Computed values

Heusler Rh2MnSn (space group Fm-3m)
functional: TPSS
net magnetization: 1.2 μB/atom
experiment: saturation moment per atom = 0.775 μB (L2_1)

SrMnBi2 (space group I-4m2), uniaxially strained by +2.25% along [110]
functional: B3LYP
net magnetization: 0.0 μB/atom

AlMoCo4 (space group F-43m)
functional: LDA
net magnetization: 0.0 μB/atom

Li2FeTe2 (space group P-4m2), under biaxial strain of +1% in the (001) plane
functional: PBE
remark: not the ground state
net magnetization: 0.8 μB/atom

BaMnS3 (space group P63/mmc)
functional: PBEsol
net magnetization: 0.6 μB/atom

L12 CrPt3
functional: LDA
net magnetization: 0.6 μB/atom
experiment: saturation moment per atom = 0.545 μB (Cu3Au type, 0 K, ordered state)

Fe5Ni (space group P-6m2)
functional: PBE
remark: not the ground state; doubtful
net magnetization: 0.4 μB/atom

Y2VB2 (space group P42/mnm)
functional: PBE
net magnetization: 0.0 μB/atom

inverse Heusler Mn2CoSi
functional: RPBE
remark: doubtful
net magnetization: 0.8 μB/atom

MnFePd6 (space group P4/mmm), under biaxial strain of +1.5% in the (001) plane
functional: PBE
net magnetization: 1.1 μB/atom

IrCo3 (space group P-6m2), biaxially strained by +2% in the (0001) plane, cell otherwise fixed
functional: LDA
net magnetization: 1.2 μB/atom

beta-Fe2PO5
functional: PBEsol
net magnetization: 0.0 μB/atom